{"formula": "GaAlB2As4", "sg": "Pm", "xc": "HSE", "highest phonon frequency at q = 0 for the cell used in the calculation [cm-1]": 657.3}
{"formula": "KMgSb", "sg": "P4/nmm", "xc": "r²SCAN", "highest phonon frequency at q = 0 for the cell used in the calculation [cm-1]": 269.5}
{"formula": "orthorhombic RbNaAu₂SeS", "sg": "Amm2", "xc": "HSE", "highest phonon frequency at q = 0 for the cell used in the calculation [cm-1]": 337.2}
{"formula": "CuAu-ordered Ga2AsP", "sg": "P-4m2", "xc": "r²SCAN", "highest phonon frequency at q = 0 for the cell used in the calculation [cm-1]": 350.1, "mixing enthalpy with respect to F4̄3m GaP and F4̄3m GaAs [meV/atom]": 8.070}
{"formula": "orthorhombic Mg₂SO", "sg": "Cmmm", "xc": "GGA-PBEsol", "highest phonon frequency at q = 0 for the cell used in the calculation [cm-1]": 534.5, "mixing enthalpy with respect to P42/mnm MgS and P42/mnm MgO [meV/atom]": 63.72}
{"formula": "orthorhombic BaSrH₂N₂", "sg": "Amm2", "xc": "r²SCAN", "highest phonon frequency at q = 0 for the cell used in the calculation [cm-1]": 3260, "mixing enthalpy with respect to Cmcm SrHN and Cmcm BaHN [meV/atom]": 24.61}
{"formula": "RuNiP", "sg": "F-43m", "xc": "SevenNet-0 (machine-learned potential)", "highest phonon frequency at q = 0 for the cell used in the calculation [cm-1]": 370.9}
{"formula": "tetragonal Cs₂NiF₅", "sg": "P4/mmm", "case": "uniaxial strain ∥ [001]: -3.6%", "xc": "GGA-PBEsol", "highest phonon frequency at q = 0 for the cell used in the calculation [cm-1]": 560.6, "largest local spin magnetic moment μ_spin [μ_B]": 0.565, "strain energy per atom [meV/atom]": 5.996, "uniaxial stress (tension positive) [GPa]": -2.711}
{"formula": "Cd3ZnTe4", "sg": "Pmm2", "xc": "HSE", "highest phonon frequency at q = 0 for the cell used in the calculation [cm-1]": 168.9}
{"formula": "cubic CdO2", "sg": "Pa-3", "xc": "optPBE-vdW", "highest phonon frequency at q = 0 for the cell used in the calculation [cm-1]": 805.7}
{"formula": "orthorhombic AlGa₃N₄", "sg": "Amm2", "xc": "HSE", "highest phonon frequency at q = 0 for the cell used in the calculation [cm-1]": 780.3, "mixing enthalpy with respect to P42/mnm GaN and P42/mnm AlN [meV/atom]": 4.922}
{"formula": "TiCoGe", "sg": "P-6m2", "xc": "PET-OMat-S (machine-learned potential)", "highest phonon frequency at q = 0 for the cell used in the calculation [cm-1]": 299.8}